DFT results

hybrid DFT (HSE06) gives SrBiO3 (space group P21/c) a calculated bandgap energy of 1.19 eV.
DFT (r2SCAN) gives DyNiAl2 (space group #63) a Ni–Al nearest-neighbor distance of 2.44 Å and a Dy–Ni nearest-neighbor distance of 2.81 Å.
DFT (r2SCAN) gives Pd7SnSb2As2 (space group #139) a Sn-site Vzz of 3.20 ×10²¹ V/m², a (Vxx − Vyy)/Vzz at the Sn site of 0.00, a Sb-site Vzz of -8.22 ×10²¹ V/m², a (Vxx − Vyy)/Vzz at the Sb site of 0.00, an unsigned quadrupole coupling constant (QCC) of Sb of 108 MHz and a highest Sb NQR frequency of 32.4 MHz.
DFT (r2SCAN) gives Sc2Pt4AlSi (space group #38) a scandium 3d occupation number per atom of 1.8, a band center ε_3d − EF of occupied Sc states of -2.49 eV, a platinum 5d occupation number per atom of 9.0, a band center ε_5d − EF of occupied Pt states of -3.76 eV, an aluminum 3p occupation number per atom of 2.3 and a band center ε_3p − EF of occupied Al states of -3.91 eV.